Simulation summary

When a Ga atom (bonded to 4 O; to 5 O without the defect; 2.34 Å from the defect) at an O vacancy holding two H (charge +2; as one H on metal and a hydroxyl; the missing O was bonded to 3 Ga; nearest metals Ga at 1.6 Å, Ga at 2.0 Å, Ga at 2.3 Å, Zn at 3.1 Å and Ga at 3.2 Å) in amorphous Ga-Zn oxide (Ga:Zn = 2:1) is calculated with r2SCAN meta-GGA (remark: such values missed their lab check; a learned potential made the glass), the C_Q (e²qQ/h) of ⁷¹Ga is -19.3 MHz and the quadrupolar asymmetry is 0.72.